DFT results

crystal & symmetry & system & theory & remark & result \\
\hline
copper dialuminide & I4/mcm & V_Cu–Br complex, Br coordinated by 6 Al and 2 Cu, one Al displaced from its own site onto the Cu sublattice, vacancy formation energy included, Br supplied by HBr with H₂ released, removed Cu referenced to elemental Cu & PBEsol on rescaled r2SCAN geometries & not checked against measurements & E_sol (no ZPE) 2.87 eV; energy of solution corrected for zero-point vibrations using r2SCAN frequencies 2.87 eV \\
tungsten silicide & I4/mmm & interstitial In (Inᵢ) & r2SCAN & not checked against measurements; may not be converged with the cell's size; a lower, disordered structure isn't counted; it pushes an atom of Si off its site & In defect formation energy (reference: elemental bulk In) 8.35 eV \\
Ni2Si & Pnma & O trapped at a vacancy of Si, O next to 1 Si and 4 Ni, including the vacancy's formation, O taken from H2O with release of H2, removed Si referred to the pure element & r2SCAN+rVV10 on rescaled r2SCAN geometries & not checked against measurements & E_sol (no ZPE) 3.90 eV; energy of solution corrected for zero-point vibrations using r2SCAN frequencies 3.69 eV \\
densified amorphous SiO2 & - & one Ne atom, at one cell's lowest site, centred 3.02 Å from the nearest atom of the undisturbed glass, closest contacts Ne to O 3.03 Å and Ne to O 3.03 Å & PBE0-D3(BJ) on r2SCAN+rVV10 geometries & not checked against measurements; the glass is a bond-switching model & E_sol (vs. free gas, < 0 if bound) -0.08 eV \\
nickel monoaluminide & Pm-3m & substitutional Mn impurity at the Al site (MnAl), Δμi ≤ 0 and vacancy E_f ≥ 0 as the only bounds on the rich limits, no limits from other compounds & r2SCAN & not checked against measurements & defect formation energy of dissolved Mn, Ni-rich chemical potentials, bulk Mn reference -0.55 eV; defect formation energy of dissolved Mn, Al-rich chemical potentials, bulk Mn reference 0.51 eV \\
Sc atom dissolved interstitially in amorphous SiO₂ & - & charge state +2, EF at midgap, averaged over the lowest-energy site of each cell & r2SCAN+rVV10 on r2SCAN geometries & not checked against measurements; a learned potential made the glass & formation energy in the Sc-rich limit (bulk Sc reference) -0.09 eV; insertion energy relative to an isolated Sc atom -4.28 eV \\
zirconium(III) nitride & Fm-3m & V_N–F complex, F neighboring 6 Zr, incl. N vacancy formation, μ_F from F₂(g), μ_N from pure N & PBEsol on rescaled r2SCAN geometries & not checked against measurements & E_sol (no ZPE) 0.37 eV; energy of solution corrected for zero-point vibrations using r2SCAN frequencies 0.38 eV \\
a-SiCN:H with 21 at.% H (modeled as Si₄₆N₃₂C₂₆H₂₈) & - & one He atom, at the minimum-energy site of one simulation cell, centre 2.59 Å from the closest atom of the guest-free glass, closest contact He···H = 2.59 Å & rev-vdW-DF2 on r2SCAN+rVV10 geometries & not checked against measurements; the glass is a bond-switching model & E_sol (vs. free gas, < 0 if bound) -0.07 eV \\
amorphous Si3N4 & - & one He atom, at one cell's lowest site, centred 2.61 Å from the nearest atom of the undisturbed glass, closest contact He to N 2.63 Å & r2SCAN on r2SCAN+rVV10 geometries & not checked against measurements; a learned potential made the glass & E_sol (vs. free gas, < 0 if bound) 0.17 eV \\
tungsten monocarbide & P-6m2 & substitutional Ni impurity at the C site (NiC) & optB86b-vdW on r2SCAN geometries & not checked against measurements & solution energy of Ni relative to bulk Ni and diamond 5.41 eV \\
one Na interstitial in organosilicate glass (SiCOH) with one CH3 per Si & - & q = 0, average of the lowest-energy sites of the cells & r2SCAN+rVV10 on r2SCAN geometries & not checked against measurements; the glass is a bond-switching model & formation energy in the Na-rich limit (bulk Na reference) 0.79 eV; insertion energy relative to an isolated Na atom -0.34 eV \\
scandium trialuminide & Pm-3m & substitutional La impurity at the Sc site (LaSc), Δμi ≤ 0 and vacancy E_f ≥ 0 as the only bounds on the rich limits, no limits from other compounds & PBEsol on r2SCAN geometries & not checked against measurements & defect formation energy of dissolved La, Al-rich chemical potentials, bulk La reference -0.72 eV; defect formation energy of dissolved La, Sc-rich chemical potentials, bulk La reference 1.17 eV \\